First-principles data

Compound  Symmetry  System  Functional  Computed E_LUMO − E_HOMO [eV]
SrSnS3  Cmcm, no. 63  -  rev-vdW-DF2  0.130
MgAl2Se4  -  germanium replacing aluminum in a sheet, site fraction 1/8  DFT-HSE06  0.000
InAl2BP4  R3m, no. 160  neutral phosphorus-on-aluminum antisite (site 1 of 2), simulation box of 32 atoms  r2SCAN+D3(BJ)-ATM  0.000
AgAlSnSe4  Imma, no. 74  antimony replacing selenium (next to 1 Ag, 2 Al and 1 Sn), site fraction 1/16  WC  0.000
WMoSSe3  P21/m, no. 11  neutral tungsten vacancy, simulation box of 24 atoms  HSE06+D3(BJ)  0.000
Rb2CdSn  Cmcm, no. 63  -  DFT-PBEsol  0.148
pilsenite (Bi4Te3)  R-3m, no. 166  magnesium replacing bismuth (3-fold site), site fraction 1/16  AM05  0.000
Ga3N2P  I-4m2, no. 119  -  PBEsol+D3  0.000